DFT results

Within r2SCAN, a neutral antimony-on-bismuth antisite defect (SbBi) in BiLi<sub>2</sub>SbTe<sub>4</sub> (space group P2/m) (32-atom cell, from the pure elements) is found to have an E<sub>form</sub> of 0.41 eV.